Crystal & Method & new W–C bond length in the first product [Å] & Mayer bond index for the W-C bond formed in the first product & Hirshfeld charge of W in the first product [e] & new Al–Cl bond length in the second product [Å] & Mayer bond order of the new Al-Cl bond in the second product & Hirshfeld charge on Al in the second product [e] \\
\hline
exchange reaction WO(CH$_3$)$_3$Cl(g) + Al(CH$_3$)$_3$(g) → WO(CH$_3$)$_4$(g) + Al(CH$_3$)$_2$Cl(g) & ωB97X-D3(BJ) & 2.15 & 1.01 & 0.75 & 2.11 & 1.14 & 0.58 \\